Calculated properties

Crystal; Space group; System; Functional; Result
Ta8Si; I4/mmm; -; r²SCAN; "crystallographic density D_x 15.54 g/cm³; average nearest-neighbor distance 2.795 Å; unit-cell edge length a 9.570 Å; length of lattice vector c 3.443 Å; Si-site bond length averaged over the 14 nearest neighbours 2.979 Å"
CdPb4SeTe4; I4/mmm, no. 139; -; GGA-PBEsol; average electron effective mass 0.19 mₑ
C4NiSc2; Ibam, no. 72; -; BLYP; DOS near E_F (about ±0.4 eV) 0.274 states/eV per atom
AlAs2In2P; Pm, no. 6; [001] axis strained uniaxially by +1%; r²SCAN; average electron effective mass 0.07 mₑ